Compound & Space group & Case & Functional & Remark & Result \\
\hline
CH$_{3}$N(CH$_{3}$)CH$_{2}$CH$_{2}$NCH$_{2}$* dissociation into CH$_{3}$N(CH$_{3}$)CH$_{2}$CH$_{2}$N* and CH$_{2}$* on the Co/Si-terminated CoSi$_{2}$(110) surface & - & - & optB88-vdW//rev-vdW-DF2 & the same calculation in rev-vdW-DF2 missed its lab check & E$_{TS}$ − E$_{IS}$, with the adsorbed reactant as initial state 0.85 eV; transition-state level on the energy profile, with the gas-phase reactant as zero -1.85 eV \\
dried amorphous SiO$_{2}$ surface with strained, exposed Si and a free OH density of 1.4 nm⁻² & - & F atom (bonded to Si of the surface; one of 2 alike) of reacted ClF3 (split into ClFO (with O from the slab, with no bond to the surface) and 2 × F (on Si)), adsorbed at an areal density of 0.69/nm² & r2SCAN ΔSCF on r2SCAN+rVV10 geometries & not checked against measurements; one small patch, and a learned potential made the glass; the surface is metastable, as it has a lower form; other products may be lower & E$_{B}$(F 1s) minus mean E$_{B}$ of the 3 F bonded to Cl in gaseous ClF$_{3}$ -0.69 eV; initial-state F 1s core-level shift vs. F bonded to Cl in gas-phase ClF$_{3}$, averaged over 3 such atoms -1.09 eV; final-state (screening) contribution to the F 1s binding-energy shift relative to F bonded to Cl in gaseous ClF$_{3}$, averaged over 3 such atoms 0.40 eV \\
Ni(cyclo[C(CHCH3)CHCHCHCH])(EtCp) adsorbed on Al-terminated NiAl(100) & - & - & rev-vdW-DF2 & a bond is so stretched that an adsorbate may be little more than its pieces & net atoms-in-molecules (AIM) charge of the adsorbate -4.33 e; ΔΦ (after minus before adsorption) at one adsorbate per 1.49 nm² -0.59 eV; upper end of the adsorbate's harmonic vibrational spectrum 3121 1/cm \\
amorphous HfO$_{2}$ film on amorphous InGaZn$_{4}$O$_{7}$ & - & O atom (bonded to 1 Zn at 1.97 Å and 2 Hf at 2.00 to 2.18 Å; 3.5 Å from the defect's centre; 1.2 Å into the amorphous HfO2 from the interface) at an O vacancy (charge 0; 2.0 Å into the amorphous InGaZn4O7 from the interface) in a stack & HSE06 hybrid DFT & one small model of the interface; includes a wider rearrangement of the stack; atoms move off their sites & ground-state intrinsic atomic orbital (IAO) charge on the oxygen atom -0.99 e \\
one Zn atom on a free-standing 1H-WSe$_{2}$ sheet with an O impurity on one Se site of the upper surface & - & adsorbed state for incidence from below & r2SCAN+rVV10 & this method missed its lab check & z coordinate relative to the sheet's mid-plane -4.56 Å \\
wurtzite GaN & P63mc & interstitial H next to interstitial N, net spin 1 μB at charge +1 and 0 μB at charge 0 & DD-r2SCAN & such barriers missed their lab check, and real ones can be far lower & classical electron-capture energy barrier from the crossing of the configuration-coordinate curves, initial charge +1 0.37 eV; Marcus activation energy for electron capture by the defect in charge state +1 0.17 eV; hole capture barrier from Marcus theory (initial charge state 0) 0.33 eV \\
bare Mo(110) & - & band of the up-and-down vibration of H bonded to three Mo (mixed with the in-plane vibration of H bonded to three Mo; one mode per cell) at the reacting site before the step Et* + H* → C2H6 (earlier: C2H6 dissociates at a bond to H), 1.1 nm² cell & r2SCAN+rVV10 & not checked against measurements & out-of-plane IR intensity per cell 0.3 km/mol \\
a-In-Ga-O (cation ratio In:Ga = 1:5) & - & Ga atom (bonded to 4 O; 2.31 Å from the defect) at interstitial H (charge +1; as a hydroxyl; nearest metals Ga at 2.3 Å, In at 2.4 Å, Ga at 2.5 Å, In at 2.7 Å and Ga at 2.8 Å) & LAK on r2SCAN geometries & such values missed their lab check; a learned potential made the glass & C_Q (e²qQ/h) of ⁷¹Ga 27.1 MHz \\
additional B atom in a-Ta$_{36}$Si$_{14}$N$_{50}$ & - & in one cell, at the highest saddle of the easiest endless path, with nearby atoms N 1.54, N 1.57, Si 2.08, Ta 2.34, Ta 2.34, Ta 2.79 Å away, without zero-point energy & r2SCAN meta-GGA & not checked against measurements; the glass itself settled at a saddle, which makes this unsure; for H in metallic glasses such barriers are mostly above the measured ones; a learned potential made the glass & activation energy for B permeation per atom, with respect to α-rhombohedral B 2.93 eV \\
hydroxylated α-Al$_{2}$O$_{3}$(0001) (15.3 bridging OH/nm²) & - & surface O atom (bonded to H and 2 Al, and to Ru of the adsorbate; donating 2 H bonds to O; level with the adsorbate-free surface's top heavy atom; one of 2 alike) beside the adsorbed product of the step O-H* + RuCp2 → O-Ru(C5H5)* + CpH, adsorbed at an areal density of 0.73/nm² & HSE06 ΔSCF on r2SCAN+rVV10 geometries & its lab check passed, but had no case like this; the product may have lower forms & ΔBE(O 1s) vs. the substrate peak 1.66 eV \\
Si & - & Ga-Li pair (Ga$_{Si}$–Li$_{i}$), charge 0, C3v symmetry, atom: the defect's Li, with 1 Ga and 9 Si as neighbours & PBEsol at r2SCAN's lattice & - & Einstein wavenumber ν̃_E in the stiffest direction with the remaining atoms held fixed (supercell of 64 sites, one k-point) 412 1/cm \\
4H-SiC & - & Cl-vacancy pair (Cl$_{C}$–V$_{Si}$), most stable configuration of each charge state & HSE06 hybrid DFT & not checked against measurements & defect relaxation volume for q = 0 7.7 Å3; strain derivative of the formation energy in charge state 0 under tensile biaxial strain in the (001) plane -167 meV/%; minimum ∂E$_{form}$/∂ε over orientations, uniaxial tension along [100] with lateral relaxation, charge state 0 -84 meV/%; strain derivative of the defect formation energy for uniaxial stress along [100] (tensile strain positive), charge state 0, maximum over defect orientations -52 meV/% \\
o-HfO$_{2}$ & Pca2$_{1}$ & F-Ti pair (F$_{O}$–Ti$_{Hf}$), charge 0, spin 1/2, on the O site with 3 Hf at a mean 2.10 Å, about C1 symmetry, nucleus: Ti with 6 O at 2.04 to 2.39 Å and 1 F at 2.15 Å, part of the defect and with the most spin & r2SCAN on HSE06 geometries & transition-metal guests' couplings missed their lab check; much of the isotropic part may be the PAW potential's error; the electron may be partly the host's own; the orbital term is left out, and may be large; in a test radical the isotropic part was over 25% off the all-electron value & isotropic hyperfine parameter a for ⁴⁷Ti 26.3 MHz \\
HCOO adsorbed on Ru(10-15) precovered with 8.9 O per nm² & - & 1.35 nm² cell & rev-vdW-DF2 & this method missed its lab check on clean surfaces; the search may have missed a lower arrangement of the layer & energy of formation from H$_{2}$O(g), CH$_{4}$(g) and H$_{2}$(g) 0.96 eV; adsorption energy penalty vs. the clean surface (positive = weaker binding) 0.91 eV \\
wurtzite ZnO & P63mc & Cu on Zn's site next to Sn on Zn's site, in its lowest form at each charge & HSE06 hybrid DFT & a doubtful electronic state; not checked against measurements & formation enthalpy change ΔH$_{f}$ of the defect (q = +2, E$_{F}$ = E$_{VBM}$) at -1.5% hydrostatic volumetric strain 162 meV; formation enthalpy change ΔH$_{f}$ of the defect (q = +2, E$_{F}$ = E$_{VBM}$) at +1.5% hydrostatic volumetric strain -161 meV; change in defect formation energy at -2% biaxial strain in the (001) plane for charge state +2, with the Fermi level at the VBM 275 meV; change in defect formation energy at +2% biaxial strain in the (001) plane for charge state +2, with the Fermi level at the VBM -391 meV; ΔE$_{form}$ (-1% strain, uniaxial stress ∥ [100], q = +2, E$_{F}$ at VBM, most stable orientation) 61 meV; ΔE$_{form}$ (+1% strain, uniaxial stress ∥ [100], q = +2, E$_{F}$ at VBM, most stable orientation) -18 meV \\
2H-MoSe$_{2}$ & - & Bi substituting for Mo (Bi$_{Mo}$), Δμ$_{i}$ = 0 for all elements, relative to the elemental phases & r2SCAN+rVV10 with HSE06 band edges & not converged with the cell's size; not checked against measurements & formation energy for E$_{F}$ in the middle of the band gap 4.94 eV; stable charge state q at midgap E$_{F}$ -1 e \\
pristine Ni(111) & - & C atom (in C2H5S; bonded to 3 H and C) of reacted EtSH (split into C2H5S (on Ni) and H (on Ni)), adsorbed at an areal density of 1.20/nm² & r2SCAN on r2SCAN+rVV10 geometries & other products may be lower & C Bader charge (ground state) 0.01 e \\
surface reaction CHCCHCHCCH$_{2}$C_ads → CHCCHCHC_ads + CH$_{2}$C_ads over Ir(100) & - & - & RPBE//rev-vdW-DF2 & not checked against measurements & reaction energy at infinite separation of the adsorbed species 0.14 eV \\
CaF2 & Fm-3m & Ga migration by the vacancy mechanism, path: the lowest for long-range travel, on Ca's site, paired with a vacancy of Ca, charge -1 & r2SCAN meta-GGA & a rival form or path lies close; not checked against measurements & lowest principal value of the migration dipole tensor, P$_{saddle}$ − ⟨P$_{ground}$⟩ with the ground state averaged over its orientations (positive when it dilates the lattice) -5.8 eV; ΔP$_{2}$ (ΔP$_{1}$ ≤ ΔP$_{2}$ ≤ ΔP$_{3}$), principal values of the saddle-point elastic dipole minus the orientation-averaged ground-state dipole, positive = expansive 4.7 eV; max. principal value of the migration dipole tensor, transition state minus orientational average of the ground state (> 0 for expansion) 14.6 eV \\
trigonal W$_{2}$C & P$\bar{3}$1m & Os diffusion by exchange with a vacancy, on the W sublattice, in a pair with one W vacancy & r2SCAN meta-GGA & this method missed its lab check & activation energy for diffusion with a frozen-in vacancy concentration 2.48 eV \\
a-Ga-Zn-O (cation ratio Ga:Zn = 1:1) & - & O atom (bonded to 1 Ga and 2 Zn; 2.60 Å from the defect) at interstitial H (charge -1; as H on metal; nearest metals Zn at 1.6 Å, Zn at 2.0 Å, Zn at 3.2 Å, Ga at 3.2 Å and Zn at 3.5 Å) & r2SCAN meta-GGA & not checked against measurements; a learned potential made the glass; usually not the lowest form at this charge; without the cell's charged background, about 0.2 eV higher per unit of positive charge; with the core hole its sign may differ & initial-state ΔBE(O 1s) vs. the O mean in the defect-free film -0.46 eV; O 1s binding energy shift in the initial-state approximation, relative to the same atom without the defect -0.18 eV \\
(2×1)-reconstructed Si$_{0.5}$Ge$_{0.5}$(100) surface with each dimer atom capped by a single H & - & band of the bend of GeH bonded to Ge and two Si (2 modes per cell) at the reacting site after the step Si-H* + HfCl4 → Si-HfCl3* + HCl, cell covering 1.2 square nanometres & r2SCAN+rVV10 & not checked against measurements; one random arrangement of the alloy; the product may have lower forms & out-of-plane IR intensity per cell 0.4 km/mol \\
cubic OsAl & Pm$\bar{3}$m & Mn diffusion by exchange with a vacancy, on the Os sublattice, in a pair with one Os vacancy & optB86b-vdW on r2SCAN geometries & the same calculation in r2SCAN missed its lab check; an upper bound & activation energy for diffusion with a frozen-in vacancy concentration 2.75 eV \\
low-density a-InGaZnO$_{4}$ (ρ = 4.75 g/cm³) & - & O atom (bonded to 1 Ga and 2 Zn; 2.82 Å from the defect) at an O vacancy holding one H (charge -1; as H on metal; the missing O was bonded to 3 In; nearest metals In at 1.7 Å, In at 1.7 Å, In at 2.2 Å, Zn at 3.1 Å and Zn at 3.3 Å) & r2SCAN meta-GGA & such values missed their lab check; a learned potential made the glass; it may ionize in a larger cell; metals trap two of the electrons, and in HSE06 such forms are almost never as stable as charge +1 & NQCC C_Q for ¹⁷O 5.47 MHz; quadrupolar asymmetry parameter η$_{Q}$ 0.72 \\
reaction Ti(CH3)2Cp2* → Ti(CH3)2(Cp)* + (Cp)* on Si/Ti-terminated Ti5Si3(0001) & - & - & rev-vdW-DF2 & this method puts whole depositions too far uphill; the program warned about an electronic state & reaction energy at infinite separation of the adsorbed species -2.51 eV \\
HfSi2 & Cmcm & C49 structure, axes c < a < b, in shear on (010) along [100], other stresses relaxed & r2SCAN meta-GGA & - & ΔV/V$_{0}$ at shear strain γ = 1.4% 0.0 %; ΔV/V$_{0}$ at shear strain γ = 3.5% 0.2 %; ΔV/V$_{0}$ at shear strain γ = 7% 0.6 %; ΔV/V$_{0}$ at shear strain γ = 10.5% 1.4 %; ΔV/V$_{0}$ at shear strain γ = 14% 2.5 %; ΔV/V$_{0}$ at shear strain γ = 17.5% 3.7 % \\
reaction CoCp(CO)2* → Co(cyclo[CCHCHCHCH])(CO)2* + H* on Co/Si-terminated CoSi(100) precovered with 1.9 (Cp) per nm² & - & 1.56 nm² of surface per periodic cell & harmonic transition-state theory on RPBE//rev-vdW-DF2 & may be too fast, as any rise to the separated fragments isn't counted & common logarithm of the reaction probability per surface collision from the gas phase at 300 °C, layer blocking not included -9.1 \\
H-covered Si(001)-2×1 & - & neutral Sb atom on Si's site, 2.36 nm² cell & rev-vdW-DF2//r2SCAN+rVV10 & r2SCAN+rVV10 missed its lab check; a state is metallic, and so sensitive to the k-mesh & ΔE$_{seg}$, 9th-to-6th-layer, negative = favorable 0 eV; segregation energy from the ninth atomic layer to the top atomic layer, with that site's H gone to the gas as ½ H2 (negative if favourable) -1.28 eV \\
rhombohedral Pb$_{2}$ZrTiO$_{6}$ & R3m & Mn substituting for Zr (Mn$_{Zr}$) & r2SCAN with HSE06 band edges & not converged with the cell's size; less sure for a partly filled d or f shell; a charge may not be stable; the host's gap is unsure; this method missed its lab check & (+3/+2) level relative to the valence band maximum 0.24 eV; (+3/+2) level's depth below the conduction band minimum 3.64 eV \\
tetragonal Al$_{3}$Hf & I4/mmm & suspended (101)-oriented film, 2.96 nm in thickness,, tI8 D0₂₂ lattice, 33-layer slab cut 0.90 Å above the next Al layer, Al termination top and bottom & r2SCAN meta-GGA & partly reconstructed from the ideal cut & DOS at E$_{F}$ 0.275 states/(eV atom) \\
HfZrO$_{4}$ & Pc & La-vacancy pair (La$_{Zr}$–V$_{O}$), polar orthorhombic phase, Hf and Zr in alternate (001) planes, charge -1, on the O site with 2 Zr at 2.04 to 2.16 Å and 1 Hf at 2.13 Å, atom: Zr with 6 O at 2.03 to 2.27 Å, 2.2 Å from the defect & r2SCAN meta-GGA & the vacancy's electrons may be shared out unevenly & net Bader charge on Zr in the ground state 2.20 e; defect-induced change in the Bader charge on zirconium -0.47 e \\
intermediate minimum along the reaction coordinate for Si–O scission by H$_{3}$PO$_{4}$ in the water-solvated SiO$_{2}$ model cluster Si(OH)$_{3}$-OSi(OH)$_{3}$ & - & 6 further explicit waters, etchant at 1 mol/L, associative path; at this point: adduct & B3LYP-D4/C-PCM & - & Si–O distance to the leaving group 1.662 Å \\